## tetragonal neodymium manganese oxide (NdMnO₄) [I4₁/amd]
r2SCAN+U results
density: 5.10 g/cm³
energy above competing phases: 59 meV/atom

## tetragonal bismuth indium sulfide (BiIn₂S₄) [P4/nnc]
r2SCAN meta-GGA results
density: 4.76 g/cm³
energy above competing phases: 22 meV/atom
cohesive energy: 3.33 eV/atom

## orthorhombic rhodium tungsten molybdenum oxide (Rh₁₆W₇MoO₄₈) [Fmmm]
r2SCAN meta-GGA results
density: 8.13 g/cm³
energy above competing phases: 0 meV/atom
cohesive energy: 5.45 eV/atom

## cubic intermetallic Co₃Sn₇ [Im-3m]
r2SCAN meta-GGA results
density: 8.69 g/cm³
energy above competing phases: 123 meV/atom
cohesive energy: 3.58 eV/atom
states at Fermi level: 0.32 per eV per atom

## triclinic Ba₃Nb₂O₁₈P₄ [P-1]
r2SCAN meta-GGA results
density: 4.08 g/cm³
energy above competing phases: -5 meV/atom
cohesive energy: 6.02 eV/atom

## triclinic gallium chromium tantalum fluoride (Ga₈CrTa₇F₄₈) [P1]
r2SCAN meta-GGA results
density: 4.68 g/cm³
energy above competing phases: 75 meV/atom
cohesive energy: 4.94 eV/atom

## monoclinic barium indium oxide (Ba₅In₂O₂) [C2/m]
r2SCAN+rVV10 results
density: 5.13 g/cm³
energy above competing phases: 61 meV/atom
cohesive energy: 3.96 eV/atom
states at Fermi level: 0.42 per eV per atom

## monoclinic calcium nickel germanide (Ca₂NiGe₂) [C2/m]
DFT (PBEsol) results
density: 4.69 g/cm³
energy above competing phases: 3 meV/atom
states at Fermi level: 0.48 per eV per atom

## rhombohedral terbium cobalt scandium iodide (TbCoSc₆I₁₂) [R-3]
r2SCAN+rVV10 results
density: 5.05 g/cm³
energy above competing phases: -7 meV/atom

## rhombohedral indium tin oxide (InSnO₂) [R-3m]
r2SCAN+rVV10 results
density: 7.06 g/cm³
energy above competing phases: 97 meV/atom
cohesive energy: 4.42 eV/atom
states at Fermi level: 0.12 per eV per atom

## hexagonal scandium bismuth telluride (Sc₂BiTe) [P6₃/mmc]
r2SCAN+rVV10 results
density: 6.78 g/cm³
cohesive energy: 4.48 eV/atom
states at Fermi level: 0.654 per eV per atom

## monoclinic uranium germanide (UGe₃) [C2/m]
r2SCAN meta-GGA results
density: 9.41 g/cm³
cohesive energy: 4.47 eV/atom
states at Fermi level: 0.554 per eV per atom
measured: UGe3 (Cu3Au type, Pm-3m): density 10.245 g/cm³ (X-ray)